When Mg3AlGaO6 (Cm) is calculated with PBEsol, the a-axis length is 5.524 Å, the cell length b is 3.189 Å, the c lattice constant is 13.70 Å, the ρ is 3.690 g/cm³, the ⟨dNN⟩ is 1.941 Å and the Ga–neighbour distance averaged over the 5 closest atoms is 1.898 Å.

When Nb1 Ta1 Tc2 (Fm-3m, No. 225) is calculated with PBE, the a-axis length is 6.368 Å, the ρ is 12.08 g/cm³, the ⟨dNN⟩ is 2.757 Å and the shortest interatomic distance d_min is 2.757 Å.

When In2O3 (Pbca) is calculated with r2SCAN, the a-axis length is 5.515 Å, the cell length b is 5.700 Å and the c lattice constant is 15.95 Å.

When a slab model of the (100) surface of Cs1 F2 H1 (about 9 Å thick (on the ordered crystal's own axes)) is calculated with PBEsol, the a-axis length is 6.107 Å, the cell length b is 7.705 Å and the thickness d from the bottommost to the topmost atom is 7.370 Å.